Computed values

Q: What does Boltzmann equation in the hybrid HSE06, with S's mass set to 75 give for CuIn<sub>2</sub>AsS<sub>2</sub> (space group I-4m2, #119) (temperature: 300, mass of: S, mass: 75.0)?
A: The relative coherence contribution to the lattice thermal conductivity at 300 K (BTE, HSE06, mass of one element modified) is 2.39 %, the HSE06-BTE ratio of four-phonon to total scattering for heat-conducting modes at T = 300 K, with the mass of one atomic species altered is 16.6 %, the median mean free path for heat conduction at 300 K from the phonon Boltzmann equation with HSE06 and a modified mass for one element is 172.7 nm, the lattice thermal conductivity along the a axis at 300 K from the Boltzmann transport equation using HSE06, with the mass of one element altered is 5.49 W/(m·K), the HSE06 phonon thermal conductivity in the b direction at 300 K from Boltzmann transport theory with one element's mass artificially altered is 5.49 W/(m·K) and the lattice thermal conductivity along the c axis at 300 K (BTE, HSE06) with the atomic mass of one element altered is 4.79 W/(m·K).

Task: estimate the r2SCAN+rVV10 result for Sc<sub>4</sub>CoTe (space group Pnma, #62).
Answer: formation enthalpy -0.56 eV/atom

Q: What does AMSET without the carriers' screening of phonons (r2SCAN's bands fitted to HSE06's, with spin-orbit coupling) give for ZnAlSbTe (space group R3m, #160)?
A: The Seebeck coefficient calculated with AMSET at 600 K and an electron concentration of 10¹⁹ cm⁻³ is -261 μV K⁻¹, the polar optical phonon scattering rate of electrons in the pure crystal at 600 K is 32.6 per ps, the ratio of POP to total scattering rate for electrons in the pristine crystal at T = 600 K is 89 % and the n-type electrical conductivity from AMSET at a carrier density of 10¹⁹ cm⁻³ and T = 600 K is 219 S/cm.

Q: What does r²SCAN give for Mg<sub>2</sub>IrSn(10-11) (space group P6<sub>3</sub>/mmc, #194)?
A: The vacuum work function is 3.52 eV.

Q: What does r²SCAN give for Mn3Al2Ge (space group Cmmm)?
A: The ρ is 5.81 g/cc, the ΔE vs. competing phases is 20 meV/atom, the cohesive energy per atom is 3.71 eV/atom and the D(E<sub>F</sub>) is 0.42 per eV per atom.

Task: estimate the Boltzmann equation in the hybrid HSE06 result for GaSiO<sub>3</sub> (space group P-31m, #162) (temperature: 600).
Answer: direction-averaged lattice thermal conductivity κ<sub>lat</sub> at 600 K from the HSE06 phonon BTE 17.47 W/(m·K), smallest eigenvalue of κ<sub>lat</sub> (HSE06, phonon BTE, T = 600 K) 12.48 W/(m·K), max/min LTC anisotropy at 600 K (DFT-HSE06 + BTE) 1.60, mean relative phonon linewidth at 600 K (BTE, HSE06) 1.74 % and HSE06 BTE fraction of phonon thermal conductivity arising from intermode tunneling at 600 K 3.50 %

Task: estimate the r2SCAN+rVV10 result for the (100) surface of Ca3In2As4 (space group Pnnm).
Answer: ionization potential (IP) 3.74 eV

Q: What does r²SCAN give for the (11-21) surface of Fe3GaSi2 (space group P6/mmm)?
A: The surface formation energy is 2.12 J m-2.

Task: estimate the r2SCAN, from the elastic constants result for MgZnSeS (space group P3m1, #156).
Answer: compressional wave speed in the polycrystal 5.04 km/s, v<sub>t</sub> (polycrystal) 2.53 km/s and Debye temperature θ<sub>D</sub> calculated from elastic constants 297 K

Q: What does r²SCAN give for CrCo<sub>6</sub>Ga<sub>5</sub> (space group Cmmm, #65)?
A: The G-modulus is 92 GPa and the modulus of elasticity in tension is 236 GPa.

Task: estimate the r2SCAN+rVV10 result for Ba<sub>3</sub>Pt<sub>4</sub>Bi<sub>4</sub> (space group Imm2, #44).
Answer: K<sub>0</sub> 68 GPa

Q: What does r2SCAN+rVV10 give for Na3Cd5 (space group I-4m2)?
A: The net magnetic moment μ is 0.00 Bohr magnetons per atom.